DFT results

formula; symmetry; system; method; remark; electron band mass [m₀]; lab value
Cl6 Li1 Lu1 Rb2; R-3m; on the lattice of Cs2LiLuCl6; r²SCAN+rVV10; -; 0.49; -
Al1 Bi1 La2 O6; P-6m2; -; SCAN; -; 3.09; -
24R-SiC; R3m; +1% biaxial strain in the (0001) plane; DFT-PBEsol; -; 0.43; unstrained SiC (phase not stated): electron mass = 0.6 m_e
Hf1 S2 Se2 Zr1; Cm; +2.25% uniaxial strain along [001], other dimensions held; PBE+D3(BJ); -; 0.51; -
ordered Ga0.5Al0.5As; P3m1; on the lattice of GaAlP2; DFT-r2SCAN; -; 0.33; -
Al1 As1 Ga1 P1; Cm; +1.5% uniaxial strain along [100]; LAK; -; 0.41; -
Sr2TiGeO6; Fm-3m; -; DFT-PBEsol; doubtful; 1.46; -
Hf3 N8 Si3; R3; -; TPSS; -; 1.02; -
PbWO5; Pm; -; DFT-PBEsol; -; 0.43; -
Cl3 K2 Na1; I4/mmm; -3% biaxial strain in the (001) plane; DFT-PBE; -; 0.44; -
Ga1 In1 N4 Y2; P-42m; -; DFT-PBEsol; -; 0.21; -
ordered PbS0.2Te0.8; I4/mmm; +2% biaxial strain in the (001) plane; AM05; -; 0.19; -